Calculated properties

[r2SCAN+rVV10] adsorbed HCOOH on amorphous Al2O3 at an OH coverage of 7.2 groups per nm², coverage 0.90 × 10¹⁴ cm⁻², molecular state (remark: one small patch, and a learned potential made the glass; the surface is metastable, as it has a lower form; at best metastable, as a reacted form is lower in r2SCAN+rVV10): shortest bond from adsorbate O to surface Al = 1.97 Å, shortest hydrogen bond (O-H···O, from the adsorbate's H to the acceptor) = 1.51 Å, largest change in O-H bond length on adsorption = 0.066 Å, largest change in C-O bond length on adsorption = -0.056 Å, largest change in C-H bond length on adsorption = -0.005 Å